| formula | case | theory | remark | log10 of the uptake rate on Mo(110) over that on SiO2 (150 °C) | log10 of the uptake rate on Mo(110) over that on SiO2 (250 °C) |
|---|---|---|---|---|---|
| bare Mo(110) versus amorphous SiO2 with 4.1 OH per nm² | initial uptake of Mo(CO)6 after the inhibitor methanesulfonic acid (100 Pa; a full layer wherever it stays), precursor at 10 Pa | transition-state theory on r2SCAN+rVV10 (no better than guessing on published processes) | this method missed its lab check on sticking probabilities; first steps on ideal surfaces, not a film's selectivity; one patch of a glass that a learned potential made; the slab has a lower form; this approach missed its lab check on selectivity; uptake on Mo(110) may be too low | -2.5 | -2.8 |